Relaxed structures from a DFT study of these cases:
- a Si vacancy with added 2 H near the interface of SiO2 on Si(001) (model 2)
- a Si vacancy near the interface of SiO2 on Si(001) (model 2)

They can include metastable forms and reference structures, such as a clean host or a free molecule. Learned potentials proposed many of the starting structures, and made any amorphous part.

A periodic cell (H8O84Si166, charge +3, net moment 1 μB), relaxed in r2SCAN:
258
Lattice="12.1738 0 0 0 12.1738 0 0.0833 -0.0539 29.9199" pbc="T T T"
H 12.075 8.162 0.067
Si 9.013 6.92 0.226
Si 6.983 10.73 0.545
Si 4.065 5.236 0.668
O 7.803 7.9 0.709
Si 0.883 0.409 0.845
O 8.558 5.541 0.948
Si 10.02 2.993 1.106
O 3.831 6.787 1.08
Si 11.108 7.739 1.094
H 3.471 1.217 1.155
Si 4.86 1.74 1.226
Si 12.155 4.082 1.213
O 1.988 11.415 1.166
Si 10.859 11.636 1.287
Si 7.262 8.836 1.949
O 2.924 9.086 1.918
Si 6.099 0.034 2.22
Si 1.082 2.333 2.32
Si 8.686 4.572 2.259
Si 4.695 3.745 2.373
Si 3.491 7.638 2.423
Si 9.86 1.134 2.509
Si 12.005 6.052 2.463
Si 10.925 9.631 2.475
Si 2.456 10.556 2.469
Si 5.538 7.989 3.542
Si 6.684 4.255 3.56
Si 4.306 11.488 3.632
Si 7.869 0.65 3.663
Si 2.915 2.998 3.687
Si 1.733 6.659 3.721
Si 8.969 9.178 3.66
Si 10.231 5.455 3.841
Si 0.563 10.223 3.847
Si 11.59 1.822 3.892
Si 6.075 6.112 4.919
Si 3.621 1.153 4.989
Si 7.244 2.462 5.023
Si 4.874 9.702 5.033
Si 8.426 10.986 5.048
Si 2.343 4.824 5.061
Si 9.581 7.34 5.068
Si 12.149 12.104 5.144
Si 10.916 3.656 5.185
Si 1.16 8.419 5.172
Si 4.228 5.473 6.328
Si 1.834 0.565 6.426
Si 5.42 1.809 6.385
Si 9.047 3.038 6.45
Si 7.791 6.703 6.439
Si 3.03 9.091 6.421
Si 6.636 10.354 6.436
Si 10.275 11.541 6.435
Si 0.564 4.274 6.503
Si 11.439 7.895 6.462
Si 4.814 3.65 7.735
Si 9.675 1.199 7.786
Si 1.194 2.396 7.78
Si 8.437 4.874 7.793
Si 12.091 6.093 7.832
Si 3.609 7.264 7.758
Si 7.214 8.533 7.801
Si 10.88 9.737 7.818
Si 2.404 10.914 7.787
Si 6.005 12.158 7.786
Si 7.852 0.574 9.121
Si 11.534 1.786 9.132
Si 2.999 3.039 9.136
Si 6.606 4.254 9.145
Si 1.766 6.727 9.145
Si 5.38 7.922 9.147
Si 10.259 5.474 9.169
Si 9.049 9.131 9.157
Si 0.574 10.342 9.161
Si 4.192 11.534 9.177
Si 12.147 -0.013 10.549
Si 3.583 1.202 10.52
Si 7.217 2.384 10.462
Si 10.9 3.612 10.466
Si 2.372 4.879 10.471
Si 6.013 6.113 10.487
Si 9.676 7.324 10.511
Si 8.471 10.962 10.52
Si 1.157 8.534 10.552
Si 4.745 9.701 10.565
Si 9.061 2.945 11.775
Si 0.533 4.294 11.812
Si 4.181 5.508 11.836
Si 7.836 6.739 11.829
Si 6.608 10.367 11.82
Si 5.414 1.763 11.869
Si 11.484 7.952 11.892
Si 10.331 11.52 11.901
Si 1.815 0.582 11.955
Si 2.93 9.091 12.007
Si 8.415 4.801 13.011
Si 4.867 3.689 13.141
Si 9.691 1.173 13.211
Si 1.167 2.523 13.208
Si 12.027 6.085 13.188
Si 7.257 8.608 13.178
Si 5.97 12.111 13.27
Si 3.504 7.184 13.351
Si 10.923 9.735 13.356
Si 2.371 10.938 13.424
Si 3.107 3.007 14.445
Si 10.132 5.405 14.402
Si 7.852 0.473 14.537
Si 11.518 1.914 14.531
Si 6.69 4.28 14.468
Si 5.441 7.956 14.489
Si 1.585 6.513 14.715
Si 9.03 9.2 14.662
Si 0.541 10.362 14.836
Si 4.247 11.473 14.802
Si 7.425 2.429 15.697
Si 9.222 7.109 15.713
Si 6.293 6.204 15.756
Si 10.934 3.768 15.897
Si 12.099 0.211 16.015
Si 3.64 1.346 15.977
Si 1.199 8.409 16.106
Si 8.482 11.008 16.146
Si 4.925 9.542 16.18
O 7.777 6.654 16.39
Si 0.715 5.033 16.57
Si 4.154 5.994 16.651
O 10.315 7.216 16.91
Si 5.653 1.927 17.08
Si 9.247 2.595 17.192
Si 10.078 0.288 17.258
Si 1.705 1.147 17.29
Si 3.284 8.169 17.287
Si 11.875 7.083 17.361
Si 6.831 9.988 17.59
Si 1.492 3.395 18.11
O 5.664 3.435 18.082
O 6.018 0.91 18.269
H 6.59 3.567 18.408
Si 4.52 4.701 18.434
H 2.085 0.314 18.451
O 8.528 3.2 18.603
O 10.683 9.9 18.647
O 3.18 3.635 18.804
O 11.69 7.414 18.944
O 3.071 8.322 18.907
Si 6.044 11.641 19.037
Si 10.701 11.424 19.241
Si 7.534 8.503 19.434
O 9.094 8.009 19.506
Si 10.634 8.523 19.511
O 0.801 3.58 19.565
O 6.516 7.225 19.577
O 4.549 11.38 19.602
H 3.18 3.321 19.727
O 12.19 11.757 19.806
O 4.992 5.113 19.909
Si 8.947 3.099 20.2
O 10.551 3.054 20.187
O 7.022 11.796 20.304
Si 3.027 8.28 20.533
O 9.648 11.585 20.466
H 7.297 9.334 20.632
Si 5.562 6.467 20.654
O 2.427 0.119 20.8
O 8.404 1.737 20.835
Si 12.031 3.102 20.81
O 11.274 8.933 20.933
O 8.32 4.341 21.016
O 4.274 7.36 21.047
Si 3.684 11.277 20.969
Si 0.833 0.144 21.098
Si 8.334 0.141 21.081
O 1.597 7.75 21.056
O 3.163 9.767 21.119
O 0.374 1.674 21.32
Si 0.181 8.075 21.793
O 6.415 5.925 21.905
O 12.081 4.107 22.038
O 11.595 6.673 22.003
Si 7.398 4.698 22.328
O 4.579 11.623 22.252
O 0.579 11.454 22.409
H 8.222 12.026 22.505
O 6.574 3.361 22.713
Si 11.934 5.426 22.952
O 0.396 8.931 23.143
O 8.274 5.141 23.605
Si 0.089 10.463 23.58
O 4.987 1.537 23.696
O 1.15 5.748 23.68
Si 4.623 -0.026 23.783
O 10.689 10.767 23.796
Si 6.114 2.606 24.082
O 10.818 5.294 24.085
O 3.176 11.945 24.462
O 5.732 11.381 24.648
Si 9.438 4.749 24.675
O 7.345 1.834 24.804
O 9.584 3.14 24.787
O 8.208 10.596 24.796
O 5.59 6.314 24.936
O 6.309 8.848 24.949
O 0.924 10.729 24.942
O 3.216 5.181 24.989
O 5.479 3.71 25.058
Si 9.718 11.076 25.054
Si 1.633 5.369 25.168
O 9.651 0.513 25.281
Si 6.728 10.35 25.367
Si 8.825 1.89 25.472
Si 4.722 5.058 25.485
O 0.935 3.951 25.582
Si 2.391 11.058 25.555
Si 6.01 7.566 25.869
O 3.239 9.724 25.9
O 9.174 5.432 26.114
O 1.254 6.585 26.177
O 10.313 10.163 26.24
O 2.9 2.503 26.485
Si 1.353 2.894 26.744
O 7.324 7.21 26.741
O 0.432 1.536 26.827
O 4.794 7.881 26.884
O 8.699 2.208 27.05
O 6.658 10.497 26.999
O 2.203 11.812 26.972
O 4.711 5.125 27.101
H 3.575 2.508 27.171
Si 8.23 5.998 27.299
Si 3.685 8.972 27.274
O 11.996 8.47 27.496
Si 1.064 7.396 27.571
Si 11.132 9.853 27.582
Si 0.89 0.231 27.703
O 7.275 4.777 27.791
O 2.395 8.255 27.93
O 12.029 11.176 27.875
O 5.402 2.883 28.093
O 1.132 3.669 28.133
Si 5.733 4.478 28.153
O 5.461 0.258 28.274
O 4.392 10.006 28.322
Si 5.794 10.832 28.354
O 9.267 0.133 28.514
O 9.099 6.578 28.545
Si 8.828 1.695 28.558
O 0.872 6.252 28.724
O 10.004 9.77 28.779
Si 5.823 1.638 29.049
O 1.208 0.766 29.207
O 7.414 1.762 29.336
Si 1.271 4.766 29.282
O 9.822 2.631 29.426
O 5.439 5.106 29.608
Si 9.367 11.066 29.584
O 2.827 4.71 29.782

A periodic cell (H8O84Si166, charge +2), relaxed in r2SCAN:
258
Lattice="12.1738 0 0 0 12.1738 0 0.0833 -0.0539 29.9199" pbc="T T T"
H 12.07 8.165 0.071
Si 9.01 6.941 0.235
Si 6.99 10.739 0.557
Si 4.053 5.235 0.673
O 7.797 7.93 0.687
Si 0.878 0.411 0.851
O 8.538 5.573 0.964
Si 10.005 3.007 1.113
O 3.808 6.785 1.071
Si 11.107 7.749 1.106
H 3.468 1.219 1.152
Si 4.855 1.745 1.235
Si 12.143 4.09 1.229
O 1.99 11.422 1.161
Si 10.857 11.641 1.288
O 2.927 9.092 1.901
Si 7.261 8.839 1.959
Si 6.097 0.044 2.228
Si 1.074 2.335 2.326
Si 8.677 4.585 2.262
Si 4.684 3.749 2.38
Si 3.482 7.641 2.421
Si 9.861 1.148 2.505
Si 11.995 6.061 2.476
Si 10.935 9.647 2.484
Si 2.458 10.558 2.466
Si 5.528 7.992 3.52
Si 6.676 4.261 3.561
Si 8.974 9.185 3.644
Si 4.301 11.488 3.627
Si 7.871 0.657 3.658
Si 2.904 3.002 3.694
Si 1.735 6.671 3.715
Si 10.219 5.461 3.845
Si 0.577 10.221 3.841
Si 11.584 1.815 3.898
Si 6.067 6.121 4.914
Si 3.618 1.154 4.987
Si 7.241 2.465 5.021
Si 4.877 9.704 5.029
Si 8.431 10.991 5.041
Si 2.331 4.835 5.061
Si 9.579 7.354 5.071
Si 12.161 12.104 5.144
Si 10.907 3.657 5.181
Si 1.161 8.428 5.178
Si 4.226 5.474 6.321
Si 1.835 0.558 6.429
Si 5.416 1.808 6.38
Si 9.046 3.036 6.449
Si 7.791 6.704 6.426
Si 3.04 9.087 6.413
Si 6.64 10.351 6.423
Si 10.278 11.539 6.424
Si 0.558 4.273 6.498
Si 11.446 7.896 6.454
Si 4.809 3.65 7.729
Si 9.676 1.196 7.78
Si 1.189 2.396 7.776
Si 8.429 4.876 7.788
Si 12.082 6.093 7.83
Si 3.61 7.266 7.755
Si 7.217 8.534 7.795
Si 10.883 9.739 7.813
Si 2.414 10.912 7.785
Si 6.01 12.156 7.779
Si 7.853 0.567 9.115
Si 11.533 1.781 9.129
Si 2.996 3.035 9.13
Si 6.606 4.249 9.139
Si 1.768 6.719 9.136
Si 5.387 7.916 9.14
Si 9.055 9.124 9.149
Si 10.258 5.469 9.163
Si 0.578 10.336 9.151
Si 4.197 11.527 9.171
Si 3.584 1.198 10.514
Si 7.215 2.379 10.459
Si 10.892 3.608 10.462
Si 2.369 4.876 10.467
Si 6.014 6.109 10.483
Si 9.676 7.319 10.509
Si 1.16 8.528 10.544
Si 8.474 10.956 10.514
Si 12.146 12.153 10.541
Si 4.752 9.697 10.559
Si 9.059 2.938 11.773
Si 0.531 4.287 11.804
Si 4.184 5.5 11.831
Si 7.839 6.731 11.828
Si 6.613 10.359 11.816
Si 1.815 0.568 11.943
Si 5.413 1.756 11.863
Si 11.489 7.942 11.888
Si 10.332 11.511 11.896
Si 2.934 9.082 11.997
Si 8.411 4.793 13.014
Si 4.857 3.682 13.144
Si 9.688 1.164 13.207
Si 1.155 2.508 13.19
Si 12.033 6.076 13.189
Si 7.26 8.602 13.177
Si 3.511 7.18 13.344
Si 5.971 12.105 13.264
Si 10.927 9.727 13.351
Si 2.374 10.929 13.417
Si 3.086 2.989 14.424
Si 10.134 5.397 14.399
Si 7.851 0.466 14.533
Si 11.515 1.902 14.524
Si 6.684 4.274 14.472
Si 5.446 7.949 14.491
Si 1.599 6.504 14.712
Si 9.035 9.19 14.659
Si 0.545 10.351 14.832
Si 4.249 11.467 14.795
Si 7.426 2.421 15.697
Si 9.228 7.101 15.711
Si 6.295 6.2 15.767
Si 10.939 3.759 15.892
Si 12.105 0.202 16.009
Si 3.636 1.343 15.962
Si 1.211 8.4 16.104
Si 8.486 11.002 16.14
Si 4.926 9.543 16.176
O 7.785 6.649 16.394
Si 0.724 5.019 16.564
Si 4.154 6.012 16.657
O 10.325 7.208 16.907
Si 5.645 1.927 17.07
Si 9.253 2.586 17.188
Si 10.082 0.279 17.25
Si 1.71 1.141 17.285
Si 3.293 8.176 17.296
Si 11.886 7.071 17.355
Si 6.832 9.991 17.587
Si 1.502 3.389 18.108
O 5.666 3.439 18.069
O 5.985 0.911 18.27
H 2.092 0.304 18.444
H 6.592 3.568 18.392
Si 4.527 4.712 18.424
O 8.537 3.186 18.606
O 10.696 9.887 18.636
O 3.191 3.635 18.794
O 11.695 7.399 18.941
O 3.069 8.352 18.915
Si 6.04 11.643 19.034
Si 10.705 11.412 19.229
Si 7.537 8.508 19.428
O 9.095 8.005 19.497
Si 10.638 8.51 19.5
O 0.824 3.574 19.573
O 6.52 7.231 19.586
O 4.553 11.363 19.614
H 3.198 3.316 19.715
O 12.191 11.744 19.805
O 5.003 5.106 19.907
Si 8.96 3.1 20.2
O 10.565 3.091 20.189
O 7.023 11.821 20.296
Si 3.028 8.284 20.538
O 9.646 11.56 20.453
H 7.312 9.342 20.628
Si 5.563 6.463 20.651
O 2.427 0.11 20.805
O 8.45 1.732 20.85
Si 12.045 3.105 20.812
O 11.269 8.921 20.927
O 8.314 4.335 21.013
O 4.27 7.352 21.043
Si 3.687 11.272 20.98
Si 0.83 0.136 21.095
Si 8.346 0.134 21.074
O 1.598 7.751 21.059
O 3.17 9.761 21.147
O 0.363 1.665 21.314
Si 0.177 8.069 21.791
O 6.413 5.921 21.907
O 11.6 6.662 22.001
O 12.111 4.099 22.051
Si 7.396 4.693 22.328
O 4.582 11.632 22.259
O 0.573 11.448 22.408
H 8.23 12.008 22.496
O 6.572 3.355 22.713
Si 11.941 5.421 22.959
O 0.383 8.927 23.142
O 8.272 5.137 23.603
Si 0.083 10.46 23.581
O 4.981 1.541 23.708
O 1.148 5.76 23.694
Si 4.622 -0.023 23.793
O 10.685 10.77 23.799
Si 6.113 2.608 24.087
O 10.814 5.288 24.081
O 3.172 11.944 24.464
Si 9.435 4.749 24.678
O 5.731 11.384 24.656
O 7.344 1.835 24.807
O 9.581 3.14 24.789
O 8.206 10.601 24.804
O 5.589 6.322 24.942
O 0.925 10.724 24.939
O 3.218 5.188 24.993
O 6.308 8.853 24.958
O 5.481 3.719 25.056
Si 9.716 11.078 25.061
Si 1.634 5.376 25.181
O 9.65 0.515 25.285
Si 6.727 10.354 25.381
Si 8.823 1.891 25.48
Si 4.723 5.065 25.491
O 0.939 3.954 25.585
Si 2.388 11.058 25.559
Si 6.01 7.571 25.88
O 3.239 9.726 25.905
O 9.169 5.436 26.114
O 1.255 6.589 26.191
O 10.315 10.161 26.241
O 2.897 2.521 26.516
O 7.326 7.213 26.747
O 0.432 1.54 26.827
Si 1.345 2.903 26.76
O 4.793 7.886 26.891
O 6.656 10.501 27.009
O 2.198 11.817 26.972
O 8.695 2.215 27.053
O 4.712 5.129 27.105
H 3.568 2.529 27.207
Si 8.231 6.001 27.309
Si 3.685 8.98 27.285
O 11.994 8.475 27.501
Si 1.063 7.401 27.587
Si 11.127 9.858 27.592
Si 0.888 0.236 27.71
O 7.272 4.78 27.794
O 2.394 8.264 27.937
O 12.026 11.181 27.87
O 5.398 2.886 28.095
O 1.097 3.681 28.139
Si 5.73 4.48 28.163
O 5.463 0.264 28.277
O 4.391 10.015 28.326
Si 5.799 10.837 28.374
O 9.261 0.142 28.512
Si 8.825 1.703 28.565
O 9.101 6.579 28.551
O 0.874 6.258 28.736
O 9.996 9.781 28.779
Si 5.818 1.643 29.06
O 1.206 0.773 29.209
O 7.41 1.775 29.338
Si 1.261 4.768 29.3
O 9.817 2.646 29.425
O 5.433 5.109 29.614
Si 9.364 11.08 29.596
O 2.826 4.697 29.769

A periodic cell (H8O84Si166), relaxed in r2SCAN:
258
Lattice="12.1738 0 0 0 12.1738 0 0.0833 -0.0539 29.9199" pbc="T T T"
H 12.059 8.158 0.077
Si 9.008 6.929 0.232
Si 6.984 10.729 0.571
Si 4.053 5.226 0.679
O 7.792 7.913 0.687
Si 0.873 0.4 0.862
O 8.54 5.551 0.944
H 3.466 1.213 1.133
Si 10.003 2.994 1.122
O 3.799 6.775 1.071
Si 11.102 7.738 1.116
Si 4.852 1.738 1.241
Si 12.141 4.08 1.245
O 1.984 11.408 1.164
Si 10.851 11.63 1.297
O 2.922 9.081 1.901
Si 7.257 8.821 1.968
Si 6.087 0.034 2.24
Si 1.07 2.322 2.338
Si 8.671 4.575 2.258
Si 4.679 3.74 2.388
Si 3.477 7.63 2.429
Si 9.854 1.136 2.513
Si 11.992 6.052 2.488
Si 10.928 9.636 2.494
Si 2.451 10.545 2.476
Si 5.522 7.979 3.527
Si 6.675 4.253 3.566
Si 4.29 11.476 3.64
Si 7.863 0.646 3.671
Si 2.9 2.991 3.706
Si 1.733 6.662 3.725
Si 8.967 9.173 3.654
Si 10.207 5.447 3.846
Si 11.577 1.802 3.91
Si 0.572 10.21 3.853
Si 6.062 6.109 4.926
Si 3.612 1.145 5.002
Si 7.235 2.458 5.031
Si 4.873 9.692 5.04
Si 2.325 4.824 5.073
Si 9.57 7.335 5.076
Si 8.423 10.979 5.054
Si 10.898 3.647 5.191
Si 1.156 8.416 5.19
Si 12.153 12.093 5.159
Si 4.219 5.461 6.334
Si 1.826 0.551 6.445
Si 5.411 1.802 6.394
Si 7.786 6.69 6.44
Si 3.035 9.078 6.427
Si 6.632 10.338 6.439
Si 10.266 11.533 6.441
Si 9.039 3.027 6.463
Si 0.551 4.261 6.51
Si 11.435 7.876 6.457
Si 4.801 3.642 7.748
Si 9.668 1.191 7.802
Si 1.183 2.39 7.797
Si 8.424 4.864 7.808
Si 12.078 6.081 7.843
Si 3.603 7.253 7.768
Si 7.207 8.515 7.812
Si 10.873 9.715 7.809
Si 2.411 10.903 7.798
Si 6.007 12.148 7.787
Si 7.837 0.576 9.137
Si 0.557 10.318 9.143
Si 11.524 1.778 9.153
Si 2.99 3.028 9.156
Si 6.598 4.24 9.161
Si 10.258 5.453 9.182
Si 1.763 6.703 9.155
Si 5.378 7.895 9.163
Si 9.048 9.11 9.158
Si 4.194 11.535 9.182
Si 3.583 1.189 10.535
Si 7.18 2.374 10.493
Si 10.9 3.607 10.503
Si 2.364 4.869 10.501
Si 5.993 6.085 10.518
Si 9.672 7.307 10.523
Si 1.154 8.523 10.544
Si 8.468 10.947 10.514
Si 12.15 12.127 10.532
Si 4.748 9.695 10.553
Si 9.038 2.944 11.786
Si 7.832 6.722 11.842
Si 6.605 10.362 11.814
Si 1.784 0.57 11.934
Si 5.37 1.816 11.927
Si 0.546 4.256 11.864
Si 4.178 5.462 11.89
Si 11.492 7.925 11.899
Si 10.327 11.508 11.889
Si 2.931 9.095 11.988
Si 8.383 4.787 13.049
Si 9.688 1.164 13.203
Si 1.241 2.463 13.218
Si 12.07 6.084 13.225
Si 7.255 8.605 13.175
Si 5.96 12.11 13.245
Si 4.701 3.642 13.283
Si 3.52 7.21 13.328
Si 10.931 9.726 13.345
Si 2.382 10.935 13.4
Si 10.14 5.398 14.405
Si 7.842 0.472 14.514
Si 11.53 1.912 14.479
Si 6.622 4.273 14.489
Si 5.451 7.95 14.498
Si 9.036 9.187 14.649
Si 2.88 3.241 14.737
Si 1.657 6.582 14.748
Si 0.55 10.365 14.818
Si 4.257 11.486 14.79
Si 7.415 2.416 15.698
Si 9.228 7.101 15.715
Si 6.28 6.205 15.789
Si 3.622 1.34 15.868
Si 10.984 3.754 15.873
Si 12.113 0.218 15.974
Si 1.209 8.462 16.131
Si 4.924 9.575 16.145
Si 8.493 11.012 16.119
O 7.783 6.661 16.404
Si 0.81 5.015 16.484
Si 4.094 6.104 16.624
O 10.328 7.236 16.905
Si 5.596 1.911 17.034
Si 10.098 0.284 17.217
Si 1.739 1.126 17.239
Si 9.276 2.59 17.15
Si 11.903 7.05 17.327
Si 3.299 8.257 17.306
Si 6.827 10.021 17.562
Si 1.508 3.385 18.018
O 5.634 3.473 17.984
O 5.92 0.948 18.296
H 6.558 3.618 18.288
Si 4.501 4.756 18.342
H 2.02 0.298 18.434
O 8.577 3.19 18.585
O 10.715 9.876 18.603
O 3.196 3.647 18.712
O 11.694 7.374 18.929
O 3.09 8.471 18.934
Si 6.027 11.666 19.018
Si 10.706 11.402 19.188
Si 7.534 8.534 19.398
O 0.859 3.549 19.523
O 9.09 8.019 19.476
Si 10.642 8.497 19.456
H 3.221 3.293 19.617
O 6.528 7.25 19.586
O 4.56 11.33 19.633
O 5.004 5.11 19.84
O 12.18 11.721 19.813
Si 8.987 3.105 20.17
O 10.589 3.146 20.204
O 7.01 11.858 20.286
O 9.634 11.528 20.412
Si 3.043 8.307 20.538
Si 5.555 6.452 20.605
H 7.317 9.361 20.608
O 2.424 0.085 20.817
O 8.507 1.73 20.833
Si 12.091 3.118 20.767
O 11.258 8.911 20.898
Si 8.357 0.133 21.037
O 8.31 4.32 20.998
O 4.263 7.336 21.023
O 1.605 7.767 21.045
Si 3.695 11.263 20.992
Si 0.825 0.136 21.08
O 3.201 9.752 21.232
O 0.37 1.668 21.291
Si 0.175 8.075 21.755
O 6.385 5.888 21.877
O 12.198 4.108 22.019
O 11.612 6.662 21.992
Si 7.383 4.676 22.296
O 4.59 11.667 22.266
O 0.555 11.477 22.418
H 8.25 12.009 22.462
O 6.573 3.332 22.71
Si 11.959 5.412 22.93
O 0.372 8.934 23.113
O 8.251 5.127 23.585
Si 0.075 10.46 23.564
O 1.137 5.769 23.715
Si 4.613 -0.014 23.8
O 4.958 1.555 23.752
O 10.676 10.76 23.802
O 10.806 5.25 24.029
Si 6.112 2.611 24.091
O 3.163 11.935 24.468
Si 9.424 4.743 24.646
O 5.721 11.395 24.672
O 7.333 1.83 24.822
O 9.567 3.135 24.786
O 8.197 10.6 24.813
O 5.564 6.34 24.942
O 0.915 10.706 24.931
O 3.209 5.172 25.005
O 6.293 8.863 24.964
O 5.497 3.739 25.055
Si 9.711 11.072 25.061
Si 1.626 5.371 25.191
O 9.645 0.51 25.289
Si 6.717 10.362 25.389
Si 8.817 1.887 25.483
Si 4.719 5.071 25.492
O 0.934 3.948 25.598
Si 2.374 11.045 25.555
Si 6 7.579 25.883
O 3.228 9.716 25.909
O 9.167 5.442 26.085
O 1.258 6.582 26.21
O 10.307 10.154 26.243
O 2.889 2.507 26.549
O 7.324 7.21 26.734
O 0.427 1.535 26.835
Si 1.337 2.9 26.776
O 4.794 7.892 26.91
O 6.652 10.498 27.018
O 2.184 11.803 26.968
O 8.704 2.21 27.057
O 4.713 5.132 27.106
H 3.567 2.565 27.23
Si 8.234 5.999 27.293
Si 3.68 8.984 27.295
O 11.991 8.471 27.506
Si 1.06 7.397 27.603
Si 11.117 9.852 27.596
Si 0.882 0.228 27.717
O 7.272 4.78 27.779
O 2.391 8.265 27.948
O 12.015 11.176 27.871
O 5.397 2.887 28.096
O 1.079 3.683 28.149
Si 5.732 4.481 28.164
O 5.47 0.266 28.28
O 4.383 10.026 28.329
Si 5.799 10.838 28.388
O 9.248 0.132 28.516
O 9.099 6.575 28.539
Si 8.827 1.697 28.571
O 0.875 6.255 28.751
O 9.986 9.775 28.779
Si 5.818 1.645 29.069
O 1.204 0.759 29.214
O 7.41 1.786 29.337
Si 1.258 4.762 29.319
O 9.826 2.633 29.427
O 5.434 5.109 29.614
Si 9.356 11.073 29.607
O 2.832 4.688 29.759
